Computed values

LDA gives hexagonal ordered BCl1.5I1.5 [P-6] (remark: doubtful: it relaxed to a cell whose proportions differ from the given one's by over 8%; without LO-TO splitting) a highest optical phonon frequency at Γ of 933 cm^-1.
PBEsol predicts that trigonal Mn2 Sb2 Sr1 [P-3m1] (-2% isotropic strain within the (0001) plane) (remark: not the ground state) has a mean atomic volume of 24.2 Å³ per atom.
MACE-MPA-0 (machine-learned potential) predicts that LuPd2Sn [Fm-3m] (+0.75% shear strain between [001] and [110]) has a strain energy per atom of 0.162 meV per atom and a shear stress of 0.366 GPa.
r²SCAN predicts that orthorhombic Cd3 Se2 Te1 [C222] has a formation energy per atom of -0.69 eV per atom.
r²SCAN gives trigonal Ge1 Pb1 [P3m1] a min. optical phonon freq. at Γ (imag. as negative) of 14.44 cm^-1.
PBEsol gives tetragonal Ba2 Ge2 Rh1 Ru1 [P-4m2] (uniaxial [100] strain of +0.5%) a c lattice constant of 8.271 Å, a mass density of 6.777 g/cm^3, a ⟨d_NN⟩ of 2.749 Å, a smallest first-neighbour distance of ruthenium of 2.465 Å, a maximum first-shell Ru–neighbour separation r_max of 2.472 Å and a mean transverse strain ε_trans of -0.262 %.
r²SCAN+rVV10 gives tetragonal Co2 La2 O3 S2 [I4/mmm] (remark: not the ground state) a mean atomic volume of 15.6 Å³ per atom.
r²SCAN predicts that rhombohedral Cd1 Pb4 S1 Te4 [R-3m] (P = 2 GPa) has a volume strain ε_V of -3.832 %.
HSE06 predicts that tetragonal Nb7 Pt1 [I4/mmm] has a formation energy per atom of -0.24 eV per atom.
r²SCAN+D3(BJ) predicts that monoclinic As4 Se5 [P21/m] has a formation energy per atom of -0.10 eV per atom.
PBEsol predicts that NaAlAsH [P63mc] has a calculated VBM–CBM gap of 1.94 eV.
SevenNet-0 (machine-learned potential) predicts that monoclinic Au2 Cd1 Ge1 S3 Se1 [Cm] has a mean atomic volume of 24.9 Å³ per atom.
PBEsol gives hexagonal C1 Co1 N2 [P63/mmc] (-3% (0001) biaxial strain, out-of-plane dimension fixed) a min. optical phonon freq. at Γ (imag. as negative) of 75.69 cm^-1.
BLYP gives Ti2Ni3Al [P4/mmm] a calculated VBM–CBM gap of 0.00 eV.
PBEsol predicts that rhombohedral C1 O1 V2 [R3m] has a formation energy per atom of -1.23 eV per atom.
PET-OMat-S (machine-learned potential) predicts that cubic Fe1 Sb1 Y3 [Pm-3m] (remark: without LO-TO splitting) has a highest optical phonon frequency at Γ of 175 cm^-1.
r²SCAN gives tetragonal Mo1 Nb1 Rh1 Ta1 [P4mm] an electronic DOS in a window of about ±0.2 eV centered on the Fermi energy of 0.705 states/eV per atom, an average v_F of 4.142 10⁵ m/s, a direction-averaged Drude plasma frequency of 5.070 eV, an ω_p (basal plane) of 5.105 eV, a free-carrier plasma energy in the c direction of 4.998 eV and an orientation-averaged ρλ product of 9.503 10⁻¹⁶ Ω m².
r²SCAN+D3(BJ) predicts that CuSnS3 [R-3] (-1.5% uniaxial strain along [0001]) has a mean atomic volume of 20.5 Å³ per atom.
WC predicts that tetragonal Ga2 Hf3 Ru4 Sc3 [I4/mmm] (remark: doubtful: it includes the strain energy of another functional's geometry) has an energy of mixing ΔE_mix (reference states: Sc3Ru2Ga and Hf3Ru2Ga, both in space group P4/mmm) of -51.27 meV per atom.
r²SCAN predicts that CaYTeSe [R3m] has a mean atomic volume of 27.5 Å³ per atom.
In experiments on SrCl2 (Fm-3m), a = 6.977 Å (fluorite type) and the density is 3.05 g/cm³ (given as specific gravity). r²SCAN gives fluorite-type SrCl2 [Fm-3m] a unit cell dimension a of 6.993 Å, a mass density of 3.079 g/cm^3, a ⟨d_NN⟩ of 3.028 Å, a smallest first-neighbour distance of chlorine of 3.028 Å and a maximum first-shell Cl–neighbour separation r_max of 3.028 Å.
r²SCAN+D3(BJ) gives Nb4C2SeSTe2 [Cm] (+1.5% biaxial strain in the (100) plane, other dimensions held) an electronic DOS in a window of about ±0.2 eV centered on the Fermi energy of 0.182 states/eV per atom, a strain energy per atom of 7.207 meV per atom and a mean in-plane stress (negative in compression) of 4.192 GPa.
LDA predicts that rhombohedral Lu2 S1 Si1 [R-3m] (remark: doubtful: it includes the strain energy of another functional's geometry) has a formation energy per atom of -1.38 eV per atom.
PBEsol+U gives tetragonal F1 S1 Tb1 [P4/nmm] a largest single-site spin moment (m_max) of 5.939 Bohr magnetons.
r²SCAN predicts that ZrRu2TaN4 [P2/m] has an electronic DOS in a window of about ±0.2 eV centered on the Fermi energy of 0.362 states/eV per atom.
r²SCAN gives monoclinic Pb1 Si5 [C2/m] (+1.2% isotropic strain within the (001) plane) a strain energy per atom of 3.568 meV per atom and a mean in-plane stress (negative in compression) of 2.048 GPa.
LDA gives monoclinic Br4 Hf1 I2 Rb2 [C2/m] (uniaxial [010] strain of +1.2%) a calculated VBM–CBM gap of 2.65 eV.
r²SCAN gives WMoIrCo [Pmmm] (-1.2% biaxial strain in the (001) plane) a min. optical phonon freq. at Γ (imag. as negative) of 127.8 cm^-1.
PBEsol gives rhombohedral C7 Si2 Ti3 W2 [R3m] a mean atomic volume of 12.1 Å³ per atom.
BEEF-vdW gives orthorhombic Ca2 Fe1 O3 [Immm] (remark: not the ground state) a magnetic moment of 0.00 μB per atom.
r²SCAN gives Mg3Si2 [P4/mbm] an electrical resistivity at 300 K of 11.4 uOhm cm.
rVV10 gives NbSn3S8 [P-3m1] an electronic DOS in a window of about ±0.4 eV centered on the Fermi energy of 0.321 states/eV per atom.